Sc3SnO2 (space group P63/mmc) / PBEsol (remark: without LO-TO splitting) / ω_max(Γ): 431 1/cm
La1 O2 Zr1 (space group R-3m, #166) / SevenNet-l3i5 (machine-learned potential) (remark: without LO-TO splitting) / ω_max(Γ): 404 1/cm
Al2 Au3 Pd1 Zr2 (space group P3m1, #156) / EAM (force field) (remark: without LO-TO splitting) / ω_max(Γ): 241 1/cm
Co6 Mn1 (space group C2/m, #12) / SevenNet-l3i5 (machine-learned potential) (remark: without LO-TO splitting) / ω_max(Γ): 266 1/cm
Ge2 Ni1 (space group C2/m, #12) / PET-OMat-S (machine-learned potential) (remark: without LO-TO splitting) / ω_max(Γ): 258 1/cm
PtCo3B2 (space group Fmm2) / PET-OMat-S (machine-learned potential) (remark: without LO-TO splitting) / ω_max(Γ): 509 1/cm
Ag1 Al1 Co1 (space group P3m1, #156) / PET-OMat-S (machine-learned potential) (remark: without LO-TO splitting) / ω_max(Γ): 340 1/cm
ordered LaZn1.5Cd2.5 (space group C2, #5) / MACE-MPA-0 (machine-learned potential) (remark: without LO-TO splitting) / ω_max(Γ): 196 1/cm
ordered Sn0.375Ge0.625Te (space group Cm, #8) / PET-MAD-S 1.6 (machine-learned potential) (remark: without LO-TO splitting) / ω_max(Γ): 171 1/cm
Al1 Cu2 Ga1 S1 Se3 (space group P1, #1) / PBEsol (remark: without LO-TO splitting) / ω_max(Γ): 405 1/cm
In8P7Sb (space group P-4m2) / GFN1-xTB (tight binding) (remark: without LO-TO splitting) / ω_max(Γ): 341 1/cm
ZrTiTa2N4 (space group Pmm2) / PET-OMAD-S (machine-learned potential) (remark: without LO-TO splitting) / ω_max(Γ): 690 1/cm
ReFeRhGe (space group F-43m) / PBEsol (remark: without LO-TO splitting) / ω_max(Γ): 185 1/cm
NaCl-type NpS, under biaxial strain of +1.6% in the (001) plane / PBEsol (remark: without LO-TO splitting) / ω_max(Γ): 312 1/cm
Li3 O4 Sb1 (space group I4/mmm, #139) / SevenNet-0 (machine-learned potential) (remark: without LO-TO splitting) / ω_max(Γ): 648 1/cm
Cu1 Ir3 Pt4 (space group P4/mmm, #123) / MACE-MPA-0 (machine-learned potential) (remark: without LO-TO splitting) / ω_max(Γ): 201 1/cm
Al1 La2 O6 Y1 (space group R-3, #148) / SevenNet-0 (machine-learned potential) (remark: without LO-TO splitting) / ω_max(Γ): 653 1/cm
ZnTiH6 (space group R-3m) / PET-MAD-S 1.6 (machine-learned potential) (remark: without LO-TO splitting) / ω_max(Γ): 1320 1/cm
C28H24N2O4S4 (space group P-1) / PET-MAD-S 1.6+D3(BJ) (machine-learned potential) (remark: without LO-TO splitting) / ω_max(Γ): 3214 1/cm
MnPt6Ni (space group P4/mmm) / PET-OMat-S (machine-learned potential) (remark: without LO-TO splitting) / ω_max(Γ): 200 1/cm
Dy4SiSe3 (space group I4/mmm) / PET-OMat-S (machine-learned potential) (remark: without LO-TO splitting) / ω_max(Γ): 313 1/cm
Co1 Cu1 La1 P2 (space group I-4m2, #119) / PET-OMat-S (machine-learned potential) (remark: without LO-TO splitting) / ω_max(Γ): 320 1/cm
Ni3CuAl2 (space group P3m1) / HSE06 (remark: without LO-TO splitting) / ω_max(Γ): 383 1/cm
C12H12S4 (space group P2_1/c, #14), pressure: 2 GPa / rVV10 (remark: without LO-TO splitting) / ω_max(Γ): 3041 1/cm